DFT results

## electron-induced loss of a singly charged chlorine cation from gas-phase SeCl$_{4}$ leaving neutral SeCl$_{3}$ and 2 free electrons
B2GP-PLYP-D3(BJ)//ωB97X-D3(BJ) results
remark: not checked against measurements
thermochemical threshold energy at 0 K: 14.70 eV

## monoclinic HfO2 (space group P21/c), Rh on Hf's site, charge -1, atom: O with 3 Hf at 2.06 to 2.11 Å, 2.8 Å from the defect
r2SCAN ΔSCF results
remark: such values missed their lab check
core-level O 1s binding-energy shift (relative to the same site in the perfect crystal): -0.93 eV
core-level O 1s binding-energy shift (relative to the mean over O's sites in the perfect crystal): -0.69 eV
initial-state part of the O 1s shift (relative to the same site in the perfect crystal): -0.92 eV
final-state (screening) part of the O 1s shift (relative to the same site in the perfect crystal): -0.01 eV